Simulation summary

PBE+D3(BJ) run on MoSSe3V [P3m1], +1% biaxial strain in the (0001) plane finished: cell parameter a = 3.281 Å, lattice parameter c = 12.26 Å, density = 6.042 g/cm³, average nearest-neighbour interatomic distance = 2.465 Å, minimum distance from V to its nearest neighbors = 2.352 Å, maximum distance from V to its first-shell neighbors = 2.503 Å